compound  case  theory  remark  result
(-111)-oriented monoclinic HfO2 after surface hydroxylation (2.3 × 10¹⁴ terminal and 2.3 × 10¹⁴ bridging OH groups/cm²)  surface Hf atom (bonded to 6 O, and to N of the adsorbate; 1.6 Å below the adsorbate-free surface's top heavy atom) beside intact adsorbed (3-aminopropyl)triethoxysilane, adsorbed at an areal density of 0.76/nm²  r2SCAN ΔSCF on r2SCAN+rVV10 geometries  its lab check passed, but had no case like this; partly dissociated, with a bond stretched by over 18%; a bond of the surface opens; less sure for a transition metal in a compound  ΔBE(Hf 4f7/2) vs. the substrate peak 0.08 eV; Hf 4f7/2 CLS in the initial-state approximation, relative to the substrate peak 0.00 eV; ΔBE_final(Hf 4f7/2) vs. substrate peak 0.08 eV
hydroxylated α-cristobalite SiO2(101) (single silanols, 4.9 OH/nm²)  Hf atom (in C6H21HfN3O4Ta; bonded to 3 N and O) of the adsorbed product of the step Ta-O-H* + Hf(NMe2)4 → Ta-O-Hf(NMe2)3* + HNMe2 (earlier: TaCl5 binds at O-H and loses Cl as HCl, then H2O replaces the grafted group's Cl with OH, releasing HCl (four times)), adsorbed at an areal density of 0.61/nm²  PBEsol ΔSCF on r2SCAN+rVV10 geometries  not checked against measurements; the product may have lower forms; less sure for a transition metal in a compound  shift of the Hf 4f7/2 core-electron binding energy (CEBE) from that of Hf bonded to 4 N in an isolated Hf(NMe2)4 molecule 0.39 eV
adsorbate-free Cu (111) facet  Hf atom (bonded to 4 O, and to 2 Cu of the surface) of intact adsorbed Hf(OMe)4, adsorbed at an areal density of 1.14/nm²  r2SCAN ΔSCF on r2SCAN+rVV10 geometries  not checked against measurements; less sure for a transition metal in a compound  core-level Hf 4f7/2 binding-energy shift (relative to Hf bonded to 4 O in gaseous Hf(OMe)4, after adding the adsorbate-free surface's work function) -0.84 eV; initial-state part of the Hf 4f7/2 shift (relative to Hf bonded to 4 O in gaseous Hf(OMe)4, after adding the adsorbate-free surface's work function) 1.47 eV; final-state (screening) part of the Hf 4f7/2 shift (relative to Hf bonded to 4 O in gaseous Hf(OMe)4, after adding the adsorbate-free surface's work function) -2.31 eV
hydroxylated (111)-oriented slab of bixbyite In2O3 with 3.4 bridged OH groups per nm²  Hf atom (in Cl3Hf; bonded to 3 Cl, and to 2 O of the surface) of the adsorbed product of the step O-H* + HfCl4 → O-HfCl3* + HCl, adsorbed at an areal density of 0.56/nm²  r2SCAN ΔSCF on r2SCAN+rVV10 geometries  not checked against measurements; the product may have lower forms; less sure for a transition metal in a compound  Hf 4f7/2 XPS peak shift in binding energy, referenced to Hf with 4 bonded Cl neighbours in HfCl4 vapour -3.04 eV; initial-state contribution to the hafnium 4f7/2 chemical shift from hafnium with 4 bonded chlorine neighbours in HfCl4 vapour -2.01 eV; final-state component ΔE_final of the Hf 4f7/2 shift from Hf bonded to 4 Cl in HfCl4 gas -1.03 eV